{"formula": "hafnium titanium aluminum carbide (HfTi2AlC4)", "sg": "#47", "xc": "DFT-LDA", "remark": "doubtful: it includes the strain energy of another functional's geometry", "formation energy per atom [eV per atom]": -0.46}
{"formula": "CuAl3P2Se2", "sg": "#115", "case": "+1% isotropic strain within the (001) plane", "xc": "GGA-PBEsol", "remark": "doubtful", "static k value": 10.4}
{"formula": "ordered Ba0.25Ca0.75Ge2", "sg": "#155", "case": "-3% uniaxial deformation along [0001]", "xc": "r²SCAN", "lowest zone-center optical phonon frequency (negative if imaginary) [cm^-1]": -48.67}
{"formula": "MgHg3S2Te2", "sg": "#160", "case": "-1% isotropic strain within the (0001) plane", "xc": "HSE", "energy difference ΔE with respect to the unstrained lattice [meV atom⁻¹]": 1.583, "half-trace of the in-plane stress tensor (compression negative) [GPa]": -0.850}
{"formula": "Ti2Pt2GeSi", "sg": "P-4m2", "case": "+1.2% biaxial strain in the (001) plane", "xc": "r²SCAN", "volume per atom [Å3/atom]": 17.4}
{"formula": "Sn2Pb3S3Se2", "sg": "#166", "xc": "PET-MAD-S 1.6 (machine-learned potential)", "formation energy per atom [eV per atom]": -0.58}
{"formula": "V10CrMo", "sg": "C2/m", "xc": "HSE12s", "remark": "doubtful: it relaxed to a cell whose proportions differ from the given one's by over 8%", "calculated bandgap energy [eV]": 0.00}
{"formula": "AgHgPS4", "sg": "#7", "xc": "rMS-RPBEl", "CBM effective mass [m0]": 0.33}